Within DFT (PBEsol), VHfO4 (Cmmm) (+1.6% uniaxial strain along [100], other dimensions held) is found to have a magnetic moment of 0.17 μB per atom.

Zr2Fe3In3Sn (P63/mcm) was studied in DFT (PBE), where its magnetic moment equals 0.69 μB per atom.

LaCo2P2 (I4/mmm) (on the lattice of LaRu2P2) was studied in DFT (PBE), where its magnetic moment equals 0.35 μB per atom. Measurements on unstrained LaCo2P2 (tetragonal, I4/mmm) find a saturation moment per atom of 0.156 μB (magnetic measurement).

TiWCN (P3m1) (-3% uniaxial strain along [0001], other dimensions held) was studied in DFT (PBEsol), where its magnetic moment equals 0.00 μB per atom.

CoMgCs2F6 (P4/mmm) was studied in PBE+U, where its magnetic moment equals 0.00 μB per atom.

VSiO4 (I41md) was studied in revTPSS, where its magnetic moment equals 0.17 μB per atom.

Ni5Lu (P6/mmm) (+2% uniaxial strain along [1-100], other dimensions held) was studied in DFT (PBEsol), where its magnetic moment equals 0.27 μB per atom.

Ta2Mn2Cd2O9 (P-3c1) was studied in DFT (r2SCAN), where its magnetic moment equals 0.00 μB per atom.